compound; space group; case; functional; remark; result
tetragonal ordered Ta0.2Nb0.8Mn(110); P4/mmm; 8.6 Å thick film; r2SCAN; -; "near-Fermi-level density of states (DOS, window half-width ≈ 0.2 eV) 0.551 states/eV per atom; spin polarisation of the electronic states near the Fermi level -26.57 %; maximum spin magnetic moment on a single atom 3.139 Bohr magnetons"
YHfP2; R-3m; (11-20) surface, 7.6 Å film; LDA; -; near-Fermi-level density of states (DOS, window half-width ≈ 0.2 eV) 0.443 states/eV per atom
rhombohedral ordered Mg0.25Cd0.75Te0.25Se0.75; R3m; -; DSH; -; computed band-gap energy 2.08 eV
monoclinic VMoCu10; C2/m; -; r2SCAN; doubtful; volume per atom 12.3 Å³/atom
orthorhombic Hg5O4Br2; Ibam; In at the Hg position (InHg) (site 1 of 3), 1 of 20 replaced; vdW-DF-cx; -; computed HOMO-LUMO gap 0.000 eV
TiPd; P4/mmm; -; MACE-MPA-0 (machine-learned potential); -; formation energy from the elements -0.53 eV atom⁻¹
trigonal Y3AgIn5; P31m; neutral vacant In site (VIn) (9-fold site), simulation box of 27 atoms; r2SCAN; -; "average displacement of first-nearest-neighbor atoms away from the defect site -0.099 Å; largest displacement magnitude among host-lattice atoms 0.193 Å"
EuRu2As2; -; slab model of the (101) surface, about 8 Å thick, with antimony in place of the outermost arsenic; r2SCAN; -; work function φ 4.59 eV